DFT results

formula; symmetry; system; functional; remark; result
AlGa₂N₅Sc₂; No. 160; -; MACE-MPA-0 (machine-learned potential); -; "shear modulus (Hill average) 105.1 GPa; Young's modulus (Hill average) 271.1 GPa; elastic constant C11 413.0 GPa; elastic constant C12 151.1 GPa; elastic constant C13 95.76 GPa; elastic constant C33 423.3 GPa"
Mo₂Si₃Ta; No. 38; -; r²SCAN; -; volume 15 Å³ per atom
Ba₂LaO₆Ru; No. 2; -; r²SCAN; "not the ground state; without LO-TO splitting"; top optical phonon 739 cm⁻¹
S₃Se₃Y₄; No. 26; -; HSE; -; "density 4.948 g/cm³; mean distance to the nearest neighbour 2.790 Å; lattice constant a 3.938 Å; lattice constant b 15.89 Å; lattice constant c 7.389 Å; mean distance from the Y site to its first shell of neighbours 2.909 Å"
cassiterite (stannic oxide); -; -3% uniaxial strain along [001]; r²SCAN; -; lowest optical phonon at the zone centre (negative if imaginary) 110.9 cm⁻¹
HgSe₄TeZn₄; No. 44; -; r²SCAN; -; lowest optical phonon at the zone centre (negative if imaginary) 24.79 cm⁻¹
BaSrZn4In2Ga2; Amm2; -; GGA-PBEsol; -; bulk modulus 53 GPa
Au₅Ta; No. 12; +1.5% biaxial strain in the (001) plane; CHGNet 0.3.0 (machine-learned potential); doubtful: it relaxed to a cell whose proportions differ from the given one's by over 8%; "energy relative to the unstrained cell 1.831 meV/atom; mean in-plane stress, positive in tension 0.938 GPa"
Pb₂S₃Se₃Ti; No. 156; on the lattice of Sn2TiS3Se3; HSE06+D3(BJ); -; density of states within about 0.2 eV of the Fermi level 0.060 states/eV per atom
BeBi₂Si; No. 122; -; SCAN+rVV10; doubtful: the gap is so narrow that the bands may be inverted; mean electron mass 0.14 electron masses
CdMgSSe₂TeZn₂; No. 6; -; r²SCAN; -; energy of formation -0.9 eV per atom
AsBa₃Be₃H₃P₂; No. 146; -; PET-OMAD-S (machine-learned potential); -; volume 17 Å³ per atom